[RPBE//r2SCAN+rVV10] H-covered Si(001)-2×1, neutral S atom on Si's site, cell cross-section 2.36 nm² parallel to the surface (remark: r2SCAN+rVV10 missed its lab check): segregation energy from the ninth atomic layer to the third atomic layer (between the dimer rows) (negative if favourable) = 0.12 eV, segregation energy from the ninth atomic layer to the fourth atomic layer (between the dimer rows) (negative if favourable) = 0.03 eV, segregation energy from the ninth atomic layer to the fourth atomic layer (under a dimer row) (negative if favourable) = 0.05 eV, segregation energy from the ninth atomic layer to the sixth atomic layer (negative if favourable) = -0.01 eV, segregation energy from the ninth atomic layer to the top atomic layer, with that site's H gone to the gas as ½ H2 (negative if favourable) = -1.21 eV